## H/Si(110) (H-capped everywhere but the reacting site), band of the bend of SiH bonded to three Si (4 modes per cell) at the reacting site after the step SbH3(g) → SbH2* + H* (at two bonded surface atoms (bare Si and bare Si)), slab model with a cell area of 1.3 nm²
rev-vdW-DF2 results
remark: not checked against measurements; the product may have lower forms
infrared band strength per cell for out-of-plane polarisation: 1.9 km/mol